r²SCAN predicts that silver in an interstitial position (Ag(i)) in cubic yttrium sesquioxide (remark: the guest may have taken a host atom's site) has a closest silver–oxygen distance, charge state -1 of 2.25 Å.
HSE gives Ag on Cu's site in Cu2O (space group Pn-3m) a closest silver–oxygen distance, charge state 0 of 2.10 Å and a silver displacement from the lattice site in the 0 charge state of 0.00 Å.
r²SCAN gives Ag on La's site in hexagonal La2O3 (space group P-3m1) a closest silver–oxygen distance, charge state -4 of 2.82 Å and a silver displacement from the lattice site in the -4 charge state of 0.54 Å.
r²SCAN predicts that silver in an interstitial position (Ag(i)) in Si2ON2 (disilicon dinitride oxide) (space group Cmc2_1) has a closest silver–oxygen distance, charge state -1 of 2.27 Å.
DD-RSH-CAM gives silver substituting for titanium (Ag(Ti)) in rutile titanium(IV) oxide (space group P4_2/mnm) a closest silver–oxygen distance, charge state -2 of 2.10 Å, a silver displacement from the lattice site in the -2 charge state of 0.00 Å, a closest silver–oxygen distance, charge state -3 of 2.21 Å and a silver displacement from the lattice site in the -3 charge state of 0.00 Å.
HSE gives silver substituting for silicon (Ag(Si)) in low quartz (silicon(IV) oxide) a closest silver–oxygen distance, charge state +2 of 2.00 Å, a silver displacement from the lattice site in the +2 charge state of 1.80 Å, a closest silver–oxygen distance, charge state 0 of 1.89 Å, a silver displacement from the lattice site in the 0 charge state of 0.58 Å, a closest silver–oxygen distance, charge state -1 of 1.89 Å and a silver displacement from the lattice site in the -1 charge state of 0.63 Å.
DD-RSH-CAM gives silver substituting for magnesium (Ag(Mg)) in periclase (magnesium monoxide) (remark: this charge state isn't settled) a closest silver–oxygen distance, charge state 0 of 2.16 Å, a silver displacement from the lattice site in the 0 charge state of 0.00 Å, a closest silver–oxygen distance, charge state -1 of 2.30 Å and a silver displacement from the lattice site in the -1 charge state of 0.00 Å.
HSE predicts that silver substituting for tin (Ag(Sn)) in cassiterite (tin(IV) oxide) has a closest silver–oxygen distance, charge state -2 of 2.12 Å and a silver displacement from the lattice site in the -2 charge state of 0.00 Å.
HSE gives silver in an interstitial position (Ag(i)) in monoclinic zirconium(IV) oxide a closest silver–oxygen distance, charge state +3 of 1.95 Å, a closest silver–oxygen distance, charge state +2 of 2.07 Å, a closest silver–oxygen distance, charge state +1 of 2.13 Å and a closest silver–oxygen distance, charge state -1 of 2.12 Å.
DD-RSH-CAM predicts that silver in an interstitial position (Ag(i)) in HfO2 (hafnium(IV) oxide) (space group Pca2_1) has a closest silver–oxygen distance, charge state +3 of 1.92 Å, a closest silver–oxygen distance, charge state +2 of 1.99 Å, a closest silver–oxygen distance, charge state +1 of 2.10 Å and a closest silver–oxygen distance, charge state -1 of 2.26 Å.
DD-RSH-CAM predicts that silver substituting for indium (Ag(In)) in ZnInGaO4 (IGZO) (space group R3m) has a closest silver–oxygen distance, charge state +2 of 2.00 Å, a silver displacement from the lattice site in the +2 charge state of 0.02 Å, a closest silver–oxygen distance, charge state +1 of 2.02 Å, a silver displacement from the lattice site in the +1 charge state of 0.03 Å, a closest silver–oxygen distance, charge state 0 of 2.18 Å and a silver displacement from the lattice site in the 0 charge state of 0.01 Å.